Simulation summary

Formula & Space group & System & Method & Remark & ω_max(Γ) [cm⁻¹] \\
\hline
ordered In0.25Ga0.75N & Pmm2 & - & HSE06 & without LO-TO splitting & 696 \\
Ba3Ti2S7 & I4/mmm & at a pressure of 1 GPa & PBEsol & without LO-TO splitting & 340 \\
NaLi2BiBr6 & R-3 & +2.25% biaxial strain in the (0001) plane, other dimensions held & r²SCAN & without LO-TO splitting & 235 \\
MgPbSe2 & P-3m1 & - & optB88-vdW & without LO-TO splitting & 243 \\